Relaxed structures from a DFT study of N on O's site near the interface of amorphous HfO2 on amorphous InGaZn4O7

They can include metastable forms and reference structures, such as a clean host or a free molecule. Learned potentials proposed many of the starting structures, and made any amorphous part.

A periodic cell (Ga11Hf40In11NO156Zn44, charge +3), relaxed in HSE06:
263
Lattice="11 0 0 0 11 0 0 0 26.5684" pbc="T T T"
O 4.359 8.399 0.16
In 2.213 2.512 0.496
O 2.826 6.206 0.615
O 0.031 7.077 0.626
O 9.686 9.472 0.875
Zn 5.516 1.623 1.039
O 6.729 8.937 0.967
Zn 0.035 10.907 1.016
Zn 7.401 7.097 1.202
O 1.776 9.945 1.232
Zn 2.711 8.26 1.333
Ga 10.158 3.54 1.436
O 6.206 5.543 1.439
O 1.045 4.109 1.472
O 4.942 10.814 1.477
In 7.956 10.486 1.563
Zn 4.439 6.099 1.939
O 8.725 1.37 1.957
N 10.084 1.537 1.974
Zn 10.23 7.931 2.203
Zn 3.17 10.904 2.218
O 5.543 3.01 2.324
O 2.712 1.846 2.397
O 8.99 4.282 2.583
Zn 5.45 9.137 2.554
Zn 7.039 4.158 2.683
O 8.471 7.298 2.827
O 4.087 7.815 2.831
Zn 1.575 5.073 3.127
O 10.455 1.494 3.39
O 3.547 5.348 3.523
O 7.032 10.032 3.519
Zn 1.292 1.861 3.731
In 3.946 3.212 3.664
O 0.225 6.382 3.694
O 10.329 9.052 3.899
O 3.923 10.643 4.048
In 9.069 5.723 4.142
Zn 5.751 0.222 4.428
Zn 8.225 8.697 4.393
O 1.92 3.513 4.451
Zn 10.252 10.886 4.513
O 7.139 4.83 4.556
Ga 3.59 7.007 4.63
O 2.206 8.38 4.597
Ga 0.463 7.859 4.795
O 5.142 2.125 5.005
O 1.274 0.327 5.123
Ga 2.732 10.033 5.247
Zn 6.491 3.387 5.597
O 5.097 7.433 5.603
O 8.282 7.217 5.663
Zn 1.1 4.713 5.845
O 10.086 5.039 5.9
Zn 6.54 6.168 6.032
O 9.016 10.556 5.969
O 2.466 6.11 6.135
O 6.057 10.878 6.381
Zn 9.539 3.347 6.604
O 0.138 7.955 6.594
Ga 1.207 1.377 6.681
Zn 4.721 1.36 6.762
O 7.875 2.447 6.755
Zn 5.348 8.953 6.825
Ga 7.757 0.518 6.914
O 0.482 3.045 6.894
O 5.414 4.566 6.887
O 3.329 9.501 6.926
Zn 10.238 9.648 7.305
O 2.895 1.134 7.358
In 9.473 6.667 7.356
Zn 3.747 5.368 7.465
Zn 2.037 7.738 7.581
O 0.094 0.381 7.73
O 7.682 5.546 8.014
O 6.3 8.355 8.416
O 5.26 2.082 8.5
In 6.523 3.771 8.539
Ga 2.725 10.511 8.513
O 7.729 0.286 8.72
O 10.691 5.602 8.725
O 9.384 8.487 8.682
Zn 0.722 3.959 8.752
O 3.497 6.923 8.753
O 1.466 9.189 8.844
O 2.663 4.206 8.903
Zn 3.365 2.415 9.248
Ga 0.299 0.981 9.468
Zn 5.788 0.572 9.589
In 6.805 6.548 9.627
O 4.234 10.293 9.645
Zn 4.594 8.347 9.686
O 2.107 0.864 9.812
O 10.738 2.662 9.805
In 7.709 9.406 9.828
O 5.395 4.992 10.077
In 10.901 8.995 10.236
Zn 8.298 1.405 10.447
In 3.332 5.609 10.441
O 10.144 10.955 10.391
O 7.386 3.177 10.45
Ga 10.334 5.968 10.471
O 8.495 6.157 10.883
O 6.26 8.091 10.927
O 0.561 7.21 11.012
O 6.946 0.064 11.085
O 4.104 2.183 11.082
Zn 5.604 3.415 11.446
O 9.012 8.921 11.473
In 3.392 0.073 11.574
O 3.766 7.39 11.559
Zn 8.493 4.323 11.654
O 10.519 4.616 11.725
Zn 10.797 2.675 11.779
O 1.636 9.972 11.985
Zn 2.044 8.096 12.108
O 2.485 4.776 12.182
O 9.125 1.65 12.312
Zn 9.513 10.67 12.255
Zn 2.791 2.769 12.441
Zn 8.33 7.446 12.531
Ga 5.205 8.046 12.582
O 4.789 9.845 12.64
Zn 6.454 10.85 12.95
O 1.07 1.939 12.988
Zn 0.642 5.489 13.095
O 5.196 4.043 13.269
O 6.562 7.055 13.406
O 3.766 1.013 13.5
O 8.244 4.142 13.577
O 1.474 7.184 13.717
Zn 1.095 10.92 13.727
O 6.585 1.651 13.832
Ga 8.309 2.312 13.88
Zn 3.532 5.029 13.868
O 9.554 6.704 13.914
O 10.241 10.009 13.902
Zn 6.564 5.139 13.981
Zn 10.778 8.147 14.31
O 7.218 9.606 14.287
O 2.984 3.209 14.469
O 4.524 8.148 14.641
Zn 4.108 10.297 14.603
Hf 4.848 2.247 14.74
O 10.972 4.326 14.652
O 2.24 9.768 14.948
Hf 1.141 2.723 15.017
O 9.314 1.556 15.216
Hf 9.304 5.279 15.364
Hf 2.586 7.733 15.408
Hf 8.777 10.367 15.392
Hf 6.55 7.877 15.494
O 0.977 0.881 15.612
O 3.079 5.779 15.597
O 7.299 5.938 15.635
O 4.804 0.693 16.059
O 0.64 7.943 16.132
O 5.097 3.774 16.163
O 8.472 8.392 16.159
O 8.166 3.789 16.258
O 7.558 0.46 16.602
O 10.275 10.017 16.642
O 1.829 3.34 16.833
Hf 1.333 10.275 16.872
O 5.861 9.108 16.967
O 5.425 6.542 17.055
O 9.825 6.042 17.174
O 2.919 8.706 17.209
Hf 8.739 2.095 17.251
Hf 3.409 4.616 17.266
Hf 6.608 4.732 17.413
Hf 10.088 8.07 17.453
Hf 5.87 0.061 17.686
O 10.231 3.487 17.99
O 1.968 0.694 18.073
Hf 4.524 7.918 18.17
O 10.148 1.02 18.318
O 7.298 2.903 18.425
Hf 0.92 2.287 18.496
O 3.03 6.22 18.514
O 4.95 4.278 18.633
O 0.384 9.327 18.637
O 7.731 5.863 18.857
O 8.792 8.647 19.014
O 4.785 9.839 18.983
O 7.53 0.323 19.08
O 5.055 1.452 19.239
O 2.441 3.71 19.169
Hf 9.662 5.075 19.19
O 0.31 6.781 19.447
Hf 9.375 10.638 19.625
O 5.607 7.391 19.877
Hf 4.205 3.138 20.134
Hf 1.854 5.561 20.148
Hf 7.683 7.51 20.247
Hf 7.288 2.014 20.383
O 0.166 4.346 20.413
Hf 1.051 8.668 20.382
O 0.686 1.744 20.451
O 8.744 3.651 20.496
O 2.435 10.192 20.637
Hf 4.392 10.906 20.583
O 9.065 1.183 20.93
O 9.068 6.329 21.044
O 2.639 7.431 21.009
O 10.903 10.227 21.076
O 5.9 3.38 21.191
O 6.222 0.473 21.42
O 3.408 1.541 21.383
O 3.368 4.717 21.385
O 8.403 9.531 21.405
Hf 10.252 2.792 21.51
Hf 4.705 7.358 21.727
Hf 1.582 0.609 21.876
O 4.803 9.402 21.904
O 0.014 7.945 22.172
O 6.78 7.879 22.161
O 1.156 5.727 22.392
Hf 6.7 9.955 22.633
O 1.304 2.857 22.653
O 5.677 5.841 22.686
Hf 10.002 6.059 22.796
O 7.637 2.446 22.896
Hf 9.947 9.767 22.875
O 10.75 0.873 23.007
Hf 6.302 3.988 23.091
Hf 2.505 4.307 23.179
O 1.631 9.684 23.154
O 10.207 3.907 23.336
Hf 1.683 7.571 23.407
O 3.718 7.511 23.494
O 4.35 3.357 23.635
O 8.088 5.306 23.617
O 9.011 7.867 23.711
O 8.297 10.669 23.776
O 2.231 1.013 23.951
O 5.773 0.494 24.139
Hf 7.065 7.032 24.118
Hf 0.273 2.224 24.445
Hf 4.109 1.5 24.497
O 6.199 8.861 24.516
Hf 7.689 1.386 24.633
O 10.996 6.582 24.647
O 2.387 5.762 24.657
O 10.695 9.646 24.871
Zn 8.895 4.066 24.957
Hf 1.762 10.257 25.13
O 6.832 3.337 25.174
O 9.441 2.061 25.27
O 1.61 3.562 25.304
O 5.598 6.039 25.28
O 2.051 8.261 25.34
Hf 3.856 6.989 25.469
O 3.704 10.703 25.527
Hf 9.881 8.016 25.753
O 8.14 7.066 25.965
Hf 5.519 9.951 26.101
O 0.932 1.008 26.156
Hf 0.972 5.52 26.245
O 4.146 2.34 26.303
O 10.151 4.431 26.378
Zn 6.104 4.538 26.409
O 6.93 0.557 26.489

A periodic cell (Ga11Hf40In11NO156Zn44, charge +2, net moment 1 μB), relaxed in HSE06:
263
Lattice="11 0 0 0 11 0 0 0 26.5684" pbc="T T T"
O 7.061 0.576 0.017
O 4.3 8.565 0.093
In 2.326 2.563 0.539
O 2.895 6.427 0.643
O 10.941 7.028 0.565
O 9.704 9.396 0.823
O 6.674 8.878 0.908
Zn 0.175 10.737 0.859
Zn 5.654 1.646 1.143
Zn 7.35 7.02 1.124
O 1.422 4.273 1.327
O 6.137 5.458 1.347
Zn 2.776 8.311 1.404
In 7.974 10.319 1.52
O 5.013 10.855 1.538
O 1.76 9.884 1.559
N 10.291 1.246 1.848
Zn 4.434 6.121 1.926
Zn 10.206 7.904 2.184
O 9.027 0.976 2.314
Zn 3.217 10.92 2.26
O 2.647 1.82 2.454
O 5.632 2.898 2.564
Zn 5.503 9.145 2.573
O 8.911 4.226 2.651
Zn 6.891 4.323 2.734
O 8.434 7.277 2.771
Ga 9.737 2.726 2.92
O 4.179 7.82 2.876
Zn 1.589 5.125 3.057
O 3.587 5.364 3.543
O 7.075 10.059 3.514
O 0.211 6.456 3.618
In 3.916 3.216 3.706
Zn 1.259 1.845 3.837
O 10.31 9.146 3.915
O 3.98 10.623 4.081
In 9.028 5.809 4.161
Zn 5.774 0.265 4.422
O 1.884 3.575 4.39
O 10.297 1.994 4.507
Zn 8.282 8.834 4.535
O 7.11 4.879 4.609
Ga 3.632 6.995 4.641
O 2.233 8.358 4.608
Ga 0.462 7.915 4.748
Zn 10.271 10.957 4.692
O 1.329 0.297 5.138
O 5.088 2.127 5.079
Ga 2.778 10.002 5.25
Zn 6.48 3.376 5.601
O 8.301 7.247 5.676
O 5.106 7.417 5.663
Zn 1.111 4.731 5.833
O 10.091 4.999 5.827
O 8.952 10.418 6.017
Zn 6.547 6.17 6.109
Zn 9.671 3.118 6.213
O 2.482 6.105 6.156
O 6.056 10.854 6.38
O 0.139 7.929 6.559
Ga 1.234 1.377 6.695
O 7.904 2.388 6.654
Zn 4.734 1.328 6.803
Zn 5.36 8.959 6.836
Ga 7.749 0.5 6.921
O 0.584 3.064 6.911
O 5.403 4.536 6.914
O 3.336 9.477 6.944
In 9.494 6.615 7.337
O 2.905 1.107 7.393
Zn 10.276 9.595 7.355
Zn 3.741 5.348 7.485
Zn 2.042 7.72 7.553
O 0.04 0.408 7.687
O 7.654 5.574 7.988
O 6.304 8.362 8.433
O 5.276 2.067 8.527
In 6.539 3.764 8.534
Ga 2.719 10.486 8.52
O 7.722 0.283 8.729
Zn 0.701 3.941 8.729
O 10.71 5.604 8.717
O 9.399 8.447 8.712
O 3.491 6.925 8.768
O 1.408 9.198 8.79
O 2.66 4.196 8.918
Zn 3.352 2.4 9.24
Ga 0.271 0.973 9.443
Zn 5.783 0.559 9.622
In 6.802 6.551 9.627
Zn 4.601 8.336 9.696
O 4.219 10.278 9.66
O 2.076 0.841 9.811
O 10.729 2.651 9.809
In 7.73 9.399 9.829
O 5.399 4.989 10.074
In 10.917 8.996 10.273
Zn 8.306 1.397 10.434
O 7.388 3.168 10.437
In 3.327 5.597 10.439
O 10.124 10.949 10.381
Ga 10.336 5.965 10.456
O 8.495 6.15 10.866
O 6.271 8.09 10.94
O 0.575 7.192 11.002
O 6.958 0.052 11.099
O 4.09 2.165 11.07
Zn 5.594 3.402 11.421
O 9.021 8.919 11.488
In 3.368 0.06 11.571
Zn 8.491 4.316 11.637
O 3.778 7.372 11.569
O 10.51 4.608 11.709
Zn 10.791 2.665 11.772
O 1.605 9.939 11.949
Zn 2.053 8.072 12.1
O 2.462 4.758 12.165
O 9.118 1.645 12.309
Zn 9.492 10.671 12.267
Zn 2.774 2.753 12.428
Zn 8.318 7.439 12.517
Ga 5.208 8.048 12.595
O 4.784 9.849 12.631
O 1.053 1.907 12.981
Zn 6.454 10.843 12.962
Zn 0.621 5.488 13.085
O 5.174 4.036 13.234
O 6.567 7.052 13.407
O 3.736 1.009 13.482
O 8.22 4.133 13.553
O 1.469 7.174 13.7
Zn 1.076 10.909 13.716
O 6.571 1.653 13.825
Zn 3.516 5.015 13.84
Ga 8.298 2.304 13.876
O 9.568 6.692 13.866
O 10.233 10.003 13.914
Zn 6.536 5.132 13.958
Zn 10.772 8.137 14.307
O 7.214 9.607 14.305
O 2.957 3.2 14.45
O 10.956 4.304 14.632
O 4.531 8.154 14.618
Zn 4.1 10.303 14.594
Hf 4.83 2.249 14.725
O 2.226 9.766 14.906
Hf 1.123 2.703 15.005
O 9.319 1.55 15.203
Hf 9.285 5.279 15.321
Hf 2.598 7.736 15.375
Hf 8.786 10.324 15.427
Hf 6.553 7.869 15.512
O 0.965 0.871 15.631
O 3.057 5.776 15.555
O 7.272 5.918 15.613
O 4.791 0.688 16.032
O 5.066 3.787 16.099
O 0.656 7.924 16.107
O 8.49 8.35 16.145
O 8.177 3.785 16.224
O 7.57 0.449 16.608
O 10.284 9.972 16.687
O 1.817 3.317 16.826
Hf 1.34 10.245 16.868
O 5.39 6.556 17.024
O 5.867 9.098 16.991
O 9.805 6.005 17.112
Hf 8.739 2.102 17.216
Hf 3.355 4.649 17.238
O 2.941 8.725 17.151
Hf 6.585 4.727 17.37
Hf 10.153 7.988 17.486
Hf 5.847 0.055 17.681
O 1.945 0.658 18.1
O 10.227 3.493 18.071
Hf 4.494 7.913 18.175
O 10.108 1.005 18.312
O 7.242 2.848 18.334
Hf 0.893 2.262 18.477
O 2.996 6.243 18.48
O 4.893 4.274 18.554
O 0.496 9.232 18.619
O 7.687 5.84 18.768
O 8.822 8.628 18.978
O 4.716 9.865 18.978
O 7.436 0.228 19.079
O 5.105 1.47 19.241
O 2.305 3.783 19.198
Hf 9.572 5.099 19.188
O 0.203 6.673 19.294
Hf 9.296 10.608 19.599
O 5.593 7.397 19.866
Hf 4.167 3.213 20.116
Hf 1.787 5.602 20.164
Hf 7.177 1.973 20.302
Hf 7.647 7.609 20.27
O 8.625 3.596 20.424
Hf 1.063 8.773 20.433
O 0.562 1.921 20.451
Hf 4.356 10.952 20.58
O 2.398 10.274 20.656
O 10.899 4.604 20.773
O 8.935 1.113 20.902
O 2.617 7.468 20.886
O 8.916 6.324 20.994
O 10.828 10.302 21.036
O 3.302 1.65 21.139
O 5.895 3.397 21.131
O 3.434 4.791 21.329
O 8.323 9.5 21.334
O 6.137 0.516 21.496
Hf 10.027 2.727 21.55
Hf 4.683 7.347 21.722
Hf 1.529 0.746 21.822
O 4.761 9.401 21.88
O 10.934 7.853 22.036
O 6.727 7.902 22.168
O 1.317 5.735 22.409
Hf 10.132 5.85 22.526
O 1.421 2.902 22.732
O 5.702 5.861 22.715
Hf 6.667 9.954 22.652
O 7.783 2.491 22.828
Hf 9.938 9.824 22.896
Hf 6.444 4.027 22.998
O 1.371 9.632 23.001
O 10.791 0.988 23.053
O 10.169 3.87 23.245
Hf 2.668 4.32 23.21
O 3.605 7.422 23.425
Hf 1.562 7.575 23.392
O 8.192 5.402 23.548
O 2.614 0.727 23.611
O 4.535 3.376 23.555
O 8.273 10.795 23.668
O 8.873 8.184 23.79
Hf 7.081 7.056 24.133
O 5.733 0.585 24.331
Hf 0.292 2.452 24.536
O 10.961 6.691 24.481
O 6.109 8.901 24.513
Hf 7.706 1.465 24.633
Hf 4.065 1.689 24.628
O 2.407 5.668 24.789
O 10.71 9.749 24.885
Hf 1.787 10.359 24.914
Zn 8.963 4.144 24.968
O 2.286 3.039 25.064
O 6.941 3.453 25.079
O 2.063 8.382 25.246
O 9.424 2.066 25.293
O 5.566 6.108 25.313
Hf 3.847 7.097 25.444
Hf 9.86 8.045 25.65
O 10.828 4.153 25.708
O 3.612 10.985 25.778
O 8.181 6.972 25.937
O 1.012 0.999 26.046
Hf 5.47 10.088 26.096
Zn 5.734 4.372 26.291
Hf 1.032 5.583 26.344
O 4.46 2.666 26.475

A periodic cell (Ga11Hf40In11NO156Zn44, charge +1), relaxed in HSE06:
263
Lattice="11 0 0 0 11 0 0 0 26.5684" pbc="T T T"
O 7.139 0.635 0.06
O 4.394 8.569 0.078
In 2.361 2.604 0.503
O 2.943 6.438 0.611
O 10.961 7.05 0.589
O 9.736 9.437 0.839
O 6.774 8.931 0.914
Zn 0.152 10.86 0.905
Zn 7.348 7.026 1.112
Zn 5.649 1.666 1.161
O 1.854 9.925 1.223
O 1.477 4.312 1.278
O 6.122 5.466 1.337
Zn 2.823 8.311 1.369
O 5.076 10.852 1.542
In 8.038 10.411 1.595
Zn 4.403 6.063 1.953
N 10.607 1.23 2.203
Zn 10.157 7.918 2.202
Zn 3.24 10.906 2.158
O 2.723 1.803 2.361
Zn 5.534 9.098 2.54
O 5.576 2.913 2.577
O 8.84 4.109 2.686
Zn 6.856 4.313 2.731
O 9.283 0.64 2.79
O 8.412 7.208 2.76
O 4.173 7.8 2.855
Ga 9.607 2.583 3.072
Zn 1.506 5.041 3.06
O 7.029 10.028 3.544
Zn 1.111 1.669 3.559
O 3.51 5.322 3.551
In 3.817 3.149 3.696
O 0.162 6.368 3.656
O 10.252 9.056 3.948
O 3.887 10.607 4.029
In 8.992 5.749 4.159
O 1.748 3.419 4.308
Zn 5.684 0.209 4.421
O 7.053 4.869 4.617
Ga 3.562 6.961 4.634
O 2.173 8.323 4.558
Zn 8.235 8.804 4.562
Zn 10.072 10.99 4.6
O 10.037 2.061 4.78
Ga 0.412 7.848 4.766
O 1.225 0.27 5.061
O 5.019 2.099 5.074
Ga 2.673 9.996 5.2
Zn 6.375 3.379 5.581
O 8.243 7.218 5.682
O 5.034 7.393 5.657
Zn 1.05 4.645 5.78
O 10.029 5.017 5.88
O 8.843 10.407 6.026
O 2.414 6.051 6.125
Zn 6.497 6.166 6.099
Zn 9.552 3.16 6.311
O 5.965 10.845 6.39
Ga 1.121 1.387 6.573
O 0.108 7.924 6.582
Zn 4.634 1.318 6.796
O 7.738 2.44 6.815
Zn 5.274 8.94 6.822
Ga 7.654 0.505 6.928
O 0.547 3.078 6.949
O 5.355 4.542 6.923
O 3.248 9.46 6.9
O 2.797 1.088 7.322
In 9.455 6.601 7.339
Zn 10.194 9.607 7.298
Zn 3.681 5.336 7.47
Zn 1.986 7.718 7.55
O 0.002 0.393 7.656
O 7.633 5.547 8.003
O 6.241 8.338 8.416
O 5.189 2.055 8.524
In 6.548 3.699 8.478
Ga 2.656 10.502 8.475
O 7.662 0.263 8.733
Zn 0.667 3.953 8.73
O 10.686 5.627 8.744
O 9.338 8.454 8.689
O 3.437 6.919 8.753
O 1.391 9.188 8.818
O 2.623 4.201 8.938
Zn 3.299 2.401 9.237
Ga 0.24 0.981 9.395
Zn 5.736 0.551 9.6
In 6.758 6.517 9.617
O 4.169 10.276 9.625
Zn 4.549 8.333 9.669
O 2.044 0.856 9.788
O 10.688 2.649 9.805
In 7.662 9.383 9.815
O 5.363 4.97 10.075
In 10.844 8.984 10.214
Zn 8.273 1.378 10.432
O 7.364 3.152 10.427
In 3.311 5.595 10.434
O 10.107 10.954 10.362
Ga 10.302 5.966 10.479
O 8.457 6.14 10.882
O 6.23 8.07 10.921
O 0.505 7.223 11.045
O 6.907 0.053 11.091
O 4.055 2.164 11.078
Zn 5.57 3.402 11.397
O 8.97 8.927 11.471
In 3.359 0.068 11.556
Zn 8.47 4.295 11.628
O 3.739 7.378 11.563
O 10.496 4.605 11.722
Zn 10.78 2.656 11.758
O 1.613 9.976 11.985
Zn 2.017 8.101 12.09
O 2.453 4.771 12.179
Zn 9.497 10.666 12.243
O 9.105 1.638 12.303
Zn 2.762 2.762 12.434
Zn 8.3 7.439 12.514
Ga 5.185 8.045 12.575
O 4.767 9.843 12.622
O 1.042 1.931 12.992
Zn 6.437 10.842 12.955
Zn 0.635 5.493 13.076
O 5.179 4.034 13.229
O 6.54 7.052 13.405
O 3.747 1.006 13.494
O 8.227 4.134 13.557
O 1.472 7.189 13.708
Zn 1.079 10.922 13.724
O 6.579 1.648 13.834
Zn 3.527 5.019 13.842
Ga 8.303 2.306 13.873
O 9.552 6.713 13.877
O 10.23 10.009 13.896
Zn 6.542 5.127 13.959
Zn 10.777 8.147 14.299
O 7.206 9.608 14.296
O 2.965 3.205 14.451
O 10.971 4.332 14.644
O 4.524 8.17 14.635
Zn 4.101 10.305 14.595
Hf 4.838 2.247 14.727
O 2.228 9.776 14.932
Hf 1.128 2.721 15.009
O 9.332 1.561 15.2
Hf 9.299 5.296 15.331
Hf 2.595 7.742 15.39
Hf 8.778 10.34 15.402
Hf 6.544 7.871 15.505
O 0.974 0.888 15.634
O 3.075 5.785 15.559
O 7.285 5.924 15.61
O 4.806 0.698 16.046
O 5.09 3.794 16.099
O 0.656 7.936 16.116
O 8.484 8.367 16.14
O 8.208 3.796 16.239
O 7.58 0.466 16.594
O 10.285 9.99 16.644
O 1.842 3.327 16.825
Hf 1.341 10.264 16.871
O 5.415 6.565 17.029
O 5.871 9.11 16.982
O 9.829 6.028 17.128
Hf 8.766 2.102 17.223
Hf 3.389 4.646 17.239
O 2.932 8.724 17.182
Hf 6.614 4.731 17.381
Hf 10.131 8.027 17.465
Hf 5.874 0.067 17.688
O 1.986 0.666 18.091
O 10.264 3.502 18.068
Hf 4.514 7.923 18.18
O 10.154 1.013 18.298
O 7.276 2.86 18.345
Hf 0.932 2.266 18.478
O 3.036 6.24 18.476
O 4.928 4.272 18.558
O 0.423 9.312 18.63
O 7.716 5.837 18.78
O 8.814 8.642 18.966
O 4.753 9.866 18.982
O 7.497 0.251 19.066
O 5.134 1.465 19.241
O 2.356 3.778 19.192
Hf 9.607 5.101 19.196
O 0.287 6.75 19.341
Hf 9.362 10.608 19.604
O 5.633 7.412 19.862
Hf 4.209 3.201 20.121
Hf 1.843 5.605 20.169
Hf 7.236 1.977 20.316
Hf 7.683 7.615 20.277
O 0.633 1.896 20.447
O 8.688 3.604 20.422
Hf 1.076 8.736 20.402
Hf 4.394 10.943 20.59
O 10.969 4.606 20.738
O 2.437 10.245 20.669
O 9.001 1.125 20.892
O 2.674 7.476 20.871
O 8.979 6.337 20.986
O 5.942 3.405 21.12
O 10.885 10.292 21.054
O 3.354 1.634 21.173
O 3.475 4.786 21.325
O 8.377 9.511 21.331
O 6.188 0.519 21.488
Hf 10.114 2.731 21.541
Hf 4.727 7.365 21.721
Hf 1.577 0.711 21.851
O 4.819 9.414 21.893
O 10.989 7.874 22.043
O 6.78 7.915 22.168
O 1.361 5.752 22.406
Hf 10.183 5.87 22.535
O 1.452 2.915 22.712
O 5.745 5.872 22.685
Hf 6.735 9.968 22.654
O 7.808 2.493 22.812
Hf 10.008 9.839 22.926
O 10.814 1.016 23.029
Hf 6.487 4.043 22.992
O 1.399 9.661 23.075
O 10.209 3.894 23.216
Hf 2.709 4.325 23.209
O 3.658 7.457 23.424
Hf 1.613 7.6 23.405
O 4.586 3.383 23.537
O 8.246 5.427 23.539
O 2.615 0.732 23.669
O 8.33 10.818 23.671
O 8.928 8.21 23.801
Hf 7.14 7.075 24.136
O 5.803 0.598 24.341
Hf 0.35 2.46 24.524
O 0.004 6.725 24.49
O 6.185 8.922 24.511
Hf 7.758 1.492 24.632
Hf 4.116 1.693 24.617
O 2.459 5.687 24.767
O 10.747 9.783 24.924
O 2.354 3.061 25.027
Zn 9.024 4.164 24.962
Hf 1.841 10.359 25.038
O 6.998 3.48 25.064
O 9.477 2.103 25.274
O 5.625 6.11 25.284
O 2.11 8.358 25.266
Hf 3.911 7.106 25.437
O 10.903 4.183 25.663
Hf 9.894 8.086 25.686
O 3.704 0.009 25.788
O 8.218 6.989 25.94
O 1.04 1.06 26.04
Hf 5.563 10.106 26.11
Zn 5.771 4.375 26.28
Hf 1.073 5.633 26.326
O 4.518 2.688 26.441
